Calculated properties

InGeSiAs [Pmn2_1]; r2SCAN+rVV10; lowest optical vibration at Γ: 47 cm⁻¹; highest vibration at Γ, with the longitudinal shift: 399 cm⁻¹; polar coupling factor 1/ε∞ − 1/ε0: 0.0078
GaSe [P-3m1]; r2SCAN with independent particles and HSE06's gap, where absorption reaches 1 per μm (remark: 0.31 eV above the gap); photon energy at which absorption reaches 1 per μm: 1.87 eV
K6O [P6_3/m]; r2SCAN; mean ε2 of the transitions between bands from 800 to 2500 nm: 3.1; mean absorption of a small sphere in water from 700 to 1350 nm: 67.1 μm² per μm³; mean absorption of a small sphere in water from 400 to 700 nm: 24.5 μm² per μm³
LiCuAl7O14H5 [R3m]; r2SCAN; shear modulus: 84 GPa; Young's modulus: 217 GPa